Computed values

Formula, Space group, Functional, Remark, "Energy of mixing ΔE_mix (reference states: SnO₂ and TiO₂, both in space group P42/mnm) [meV/atom]"
TiSnO4, I41md, revTPSS, doubtful: it includes the strain energy of another functional's geometry, 40.91